We ran r2SCAN+rVV10 on an atomically thin sheet of monoclinic OsTlOCl4 (C2/m, monoclinic) (1 monolayer) (remark: doubtful) and found that its work function φ is 6.64 eV. When the (10-10) facet of trigonal dimolybdenum carbide (Mo2C) (P-31m, trigonal) (d_slab = 4.5 Å) is calculated with PBEsol, the work function φ is 4.29 eV. Experimentally, Mo2C (phase not stated) has a work function of 4.74 eV. We ran r2SCAN+D3(BJ) on alpha-CV2 (001) (d_slab = 7.5 Å) and found that its work function φ is 3.31 eV. We ran PBEsol on hexagonal Ti4InSiC2 (11-20) (P-6m2, hexagonal) (d_slab = 7.7 Å) and found that its work function φ is 3.42 eV. When tetragonal Co4Ni5 (100) (I4/mmm, tetragonal) (d_slab = 11.0 Å) is calculated with r2SCAN+rVV10, the work function φ is 4.66 eV. When a thin (100)-oriented layer of Na3CrO4 (thickness t ≈ 10 Å (ordered-cell indices), S substitution at the outermost O sites) is calculated with PBEsol, the work function φ is 4.34 eV. When tetragonal MgPt8 (110) (I4/mmm, tetragonal) (d_slab = 17.6 Å) is calculated with PBEsol, the work function φ is 5.60 eV. When trigonal Ta2W3Mo4 (11-20) (P-3m1, trigonal) (d_slab = 4.5 Å) is calculated with SG4, the work function φ is 4.42 eV. When monoclinic Y6AsSe5 (010) (C2/m, monoclinic) (d_slab = 12.1 Å) is calculated with GAM, the work function φ is 2.89 eV. When an atomically thin sheet of monoclinic HfNbSn2S8 (Pm, monoclinic) (1 monolayer) is calculated with r2SCAN+D3(BJ), the work function φ is 5.76 eV. We ran r2SCAN+SOC on monoclinic Sr3In4Ge2 (110) (C2/m, monoclinic) (d_slab = 17.2 Å) and found that its work function φ is 3.42 eV. We ran HSE06 on a (110) film of ZrPd2In (about 7 Å thick, with Ga for the outermost In) and found that its work function φ is 4.21 eV. When tetragonal Ti5Ni3 (110) (P4/mmm, tetragonal) (d_slab = 6.3 Å) is calculated with PBEsol, the work function φ is 3.94 eV. When trigonal Y3C2 (11-20) (P-3m1, trigonal) (d_slab = 5.4 Å) is calculated with r2SCAN, the work function φ is 2.59 eV. When a sheet of NbTi2SnS8 (C2) (2 layers) is calculated with rVV10, the work function φ is 5.88 eV. We ran PBEsol+SOC on the (110) surface of Zr5RuCo4 (P4/mmm) (4.5 Å film) and found that its work function φ is 3.79 eV. When orthorhombic ZrAuGa (010) (Pnma, orthorhombic) (d_slab = 8.0 Å) is calculated with HSE06, the work function φ is 4.17 eV. We ran HISS on tetragonal NiCu4 (101) (I4/mmm, tetragonal) (d_slab = 5.0 Å) and found that its work function φ is 4.45 eV. We ran PBEsol on a neutral tin vacancy (V_{Sn}) (site 2 of 2) in a sheet of SnGeSe2 (periodic cell with 32 atoms) (remark: doubtful) and found that its work function φ is 4.75 eV. We ran r2SCAN on rhombohedral Ba6IrPt (11-20) (R-3, rhombohedral) (d_slab = 7.6 Å) and found that its work function φ is 2.18 eV. We ran r2SCAN on monoclinic Ti2TaAl9 (100) (C2/m, monoclinic) (d_slab = 6.8 Å) and found that its work function φ is 4.39 eV. When hexagonal InSn (11-20) (P-6m2, hexagonal) (d_slab = 9.7 Å) is calculated with r2SCAN, the work function φ is 4.06 eV. When tetragonal YIrSi3 (100) (I4mm, tetragonal) (d_slab = 6.2 Å) is calculated with MS-PBEl, the work function φ is 4.11 eV. When tetragonal HfMoN (110) (P4/nmm, tetragonal) (d_slab = 9.0 Å) is calculated with r2SCAN, the work function φ is 3.65 eV.